Calculated properties

r2SCAN run on cubic strontium titanium trioxide, vanadium replacing Ti finished: d_min(V–O), q = 0 = 1.87 Å, off-center displacement of V (charge state 0) = 0.00 Å, d_min(V–O), q = -1 = 1.96 Å, off-center displacement of V (charge state -1) = 0.00 Å, d_min(V–O), q = -2 = 1.99 Å, off-center displacement of V (charge state -2) = 0.00 Å
HSE06 run on rhombohedral BaTiO3 (space group R3m), vanadium (V, which isn't a vacancy) on Ba's site (remark: this charge state isn't settled) finished: d_min(V–O), q = 0 = 2.01 Å, off-center displacement of V (charge state 0) = 1.10 Å, d_min(V–O), q = -3 = 2.04 Å, off-center displacement of V (charge state -3) = 0.80 Å
DD-RSH-CAM run on B-diniobium pentoxide (space group C2/c, no. 15), vanadium replacing Nb (remark: this charge state isn't settled) finished: d_min(V–O), q = -4 = 1.94 Å, off-center displacement of V (charge state -4) = 0.18 Å